Calculated properties

[HISS] monoclinic HfO2 in P21/c, In on Hf's site next to a vacancy of O, on the O site with 3 Hf neighbours at a mean 2.08 Å, net spin 0 μB at charge +1 and 1 μB at charge 0 (remark: one charge is never the lowest (negative U); such values missed their lab check): emission width at 0 K (electron capture at charge +1) = 0.51 eV
[DD-r²SCAN] diamond cubic silicon in Fd-3m, #227, platinum–tin defect pair (Pt_Si–Sn_Si), spin magnetic moments of 1 and 0 μB in charge states +1 and 0, respectively (remark: the spin is unsure; such values missed their lab check): emission width at 0 K (electron capture at charge +1) = 0.11 eV, emission width at 0 K (hole capture at charge 0) = 0.10 eV
[r2SCAN] 4H-silicon carbide, oxygen–vacancy defect pair (O_C–V_Si), hexagonal C site plus cubic (k) Si site, M(q = +1) = 1 μ_B, M(q = 0) = 2 μ_B (remark: may be a broken-symmetry spin state; such values missed their lab check): emission width at 0 K (electron capture at charge +1) = 0.33 eV
[HISS] β-Si3N4 in P63/m, Sb on Si's site, net spin 1 μB at charge 0 and 0 μB at charge -1, in a metastable form at charge 0 (remark: it has rearranged away from the named sites; one charge is never the lowest (negative U); such values missed their lab check): emission width at 0 K (electron capture at charge 0) = 0.70 eV, emission width at 0 K (hole capture at charge -1) = 0.68 eV
[DD-r²SCAN] wurtzite GaN in P63mc, Ag on Ga's site, net spin 3 μB at charge +1 and 2 μB at charge 0 (remark: such values missed their lab check): emission width at 0 K (electron capture at charge +1) = 0.35 eV, emission width at 0 K (hole capture at charge 0) = 0.33 eV